Simulation summary

InGaZnO4 (space group P2/m), Sn on Ga's site next to interstitial O, Ga and Zn ordered in rows, charge 0, spin 1/2, about C1 symmetry, nucleus: Zn with 5 O at 1.94 to 2.14 Å, 2.14 Å from the atom with the most spin, mean of 2 alike
functional: HSE06 hybrid DFT
remark: this charge is never the stable one; the isotropic part lacks core polarization
smallest-magnitude principal value of the ⁶⁷Zn hyperfine tensor: -22.9 MHz
principal component of A(⁶⁷Zn) with the second-largest absolute value: -24.7 MHz
largest-magnitude principal value of the ⁶⁷Zn hyperfine tensor: -26.0 MHz

ZnO, complex of an O vacancy and a Cu-on-Zn substitution, charge +2, spin 1/2, about Cs symmetry, nucleus: Zn with 4 O at 1.95 to 1.97 Å, 3.33 Å from the atom with the most spin, mean of 2 alike
functional: HSE06 hybrid DFT
remark: the isotropic part lacks core polarization
smallest-magnitude principal value of the ⁶⁷Zn hyperfine tensor: -0.95 MHz
principal component of A(⁶⁷Zn) with the second-largest absolute value: -1.56 MHz
largest-magnitude principal value of the ⁶⁷Zn hyperfine tensor: -1.82 MHz